Calculated properties

- the aqueous equilibrium [Pb(NH3)2(H2O)3]²⁺ ⇌ [Pb(NH3)2(OH)(H2O)2]⁺ + H⁺: ωB97M-V/SMD//B3LYP-D4 with 12 explicit outer waters (remark: this method missed its lab check; the method's mean absolute error on like measurements is 1.6 log units) pKa at 25 °C 7.9, standard Gibbs energy of reaction at 25 °C 44.9 kJ/mol
- the aqueous equilibrium [Ni(C10H13N2O8)]⁻ + H2O ⇌ [Ni(C10H12N2O8)(H2O)]²⁻ + H⁺, ligand, in any protonation state: ethylenediaminetetraacetate: ωB97M-V/C-PCM//B3LYP-D4 with no outer waters and a literature proton hydration energy (remark: the same calculation in ωB97M-V/SMD missed its lab check; a species may have a lower form) pKa at 25 °C 4.3
- acid dissociation [Mg(SO4)(H2O)5] ⇌ [Mg(SO4)(OH)(H2O)4]⁻ + H⁺ in water, ligand, in any protonation state: sulfate: ωB97M-V/C-PCM//B3LYP-D4 with no outer waters and a literature proton hydration energy (remark: the same calculation in ωB97M-V/SMD missed its lab check) pKa at 25 °C 13.3
- loss of H⁺ and H2O from [Fe(C4H5O6)(H2O)4]⁺ to give [Fe(C4H4O6)(H2O)3] in water, ligand, in any protonation state: L-tartrate: r2SCAN-D4/SMD//B3LYP-D4 with no outer waters and a literature proton hydration energy (remark: the same calculation in ωB97M-V/SMD missed its lab check; the method's mean absolute error on like measurements is 4.0 log units) pKa at 25 °C 0.2
- solution-phase equilibrium [Y(NO3)(H2O)7]²⁺ ⇌ [Y(NO3)(OH)(H2O)5]⁺ + H⁺ + H2O (solvent: water), ligand, in any protonation state: nitrate: r2SCAN-D4/SMD//B3LYP-D4 with no outer waters and a literature proton hydration energy (remark: the same calculation in ωB97M-V/SMD missed its lab check; the method's mean absolute error on like measurements is 4.0 log units) pKa at 25 °C 6.4
- reaction [Ru(SO4)2(H2O)4]⁻(aq) ⇌ [Ru(SO4)2(OH)(H2O)3]²⁻(aq) + H⁺(aq), ligand, in any protonation state: sulfate: PBE0-D3(BJ)/SMD//B3LYP-D4 with no outer waters and a literature proton hydration energy (remark: the same calculation in ωB97M-V/SMD missed its lab check; the method's mean absolute error on like measurements is 4.1 log units) pKa at 25 °C 4.8
- acid dissociation [Sn(C6H6O7)(OH)2(H2O)2] ⇌ [Sn(C6H5O7)(OH)2(H2O)]⁻ + H2O + H⁺ in aqueous solution, ligand, in any protonation state: citrate: PBE0-D3(BJ)/SMD//B3LYP-D4 with no outer waters and a literature proton hydration energy (remark: the same calculation in ωB97M-V/SMD missed its lab check; the method's mean absolute error on like measurements is 4.1 log units) pKa at 25 °C -2.2
- proton dissociation step [Y(H3SiO4)(H2O)7]^2+ <=> [Y(H3SiO4)(OH)(H2O)6]^+ + H^+ in water, ligand, in any protonation state: silicate: ωB97M-V/SMD//B3LYP-D4 with 12 explicit outer waters (remark: this method missed its lab check; the method's mean absolute error on like measurements is 1.6 log units) pKa at 25 °C 7.2, standard Gibbs energy of reaction at 25 °C 41.0 kJ/mol
- solution-phase equilibrium [In(C2HO4)(H2O)5]²⁺ ⇌ [In(C2O4)(H2O)4]⁺ + H⁺ + H2O (solvent: water), ligand, in any protonation state: oxalate: ωB97M-V/SMD//B3LYP-D4 with no outer waters and a literature proton hydration energy (remark: this method missed its lab check; the method's mean absolute error on like measurements is 4.1 log units) pKa at 25 °C -7.1, standard Gibbs energy of reaction at 25 °C -40.8 kJ/mol
- formation of neutral [Ce(C6H5O7)(OH)(H2O)4] and H⁺ from the [Ce(C6H5O7)(H2O)5]⁺ cation in water, ligand, in any protonation state: citrate: PBE0-D3(BJ)/SMD//B3LYP-D4 with no outer waters and a literature proton hydration energy (remark: the same calculation in ωB97M-V/SMD missed its lab check; the method's mean absolute error on like measurements is 4.1 log units) pKa at 25 °C 4.0
- acid dissociation [Au(C2H3O2)(H2O)] ⇌ [Au(C2H3O2)(OH)]⁻ + H⁺ in water, ligand, in any protonation state: acetate: ωB97M-V/SMD//B3LYP-D4 with no outer waters and a literature proton hydration energy (remark: this method missed its lab check; the method's mean absolute error on like measurements is 4.1 log units) pKa at 25 °C 3.9, standard Gibbs energy of reaction at 25 °C 22.2 kJ/mol
- formation of neutral [Mn(C3H2O4)(H2O)4] and H⁺ from the [Mn(C3H3O4)(H2O)4]⁺ cation in water, ligand, in any protonation state: malonate: LC-ωPBE-D3(BJ)/SMD//B3LYP-D4 with no outer waters and a literature proton hydration energy (remark: the same calculation in ωB97M-V/SMD missed its lab check; the method's mean absolute error on like measurements is 4.1 log units) pKa at 25 °C 3.0